Calculated properties

When a vacancy of Sn next to interstitial H in rutile SnO2 (space group P42/mnm) (charge -2, spin 1/2, about C1 symmetry, nucleus: Sn with 6 O at 2.02 to 2.07 Å, 2.07 Å from the atom with the most spin) is calculated with r2SCAN on HSE06 geometries (remark: the isotropic part lacks core polarization), the isotropic ¹¹⁹Sn hyperfine coupling a is 246 MHz and the axial ¹¹⁹Sn hyperfine coupling b (A∥ = a + 2b) is 5.64 MHz.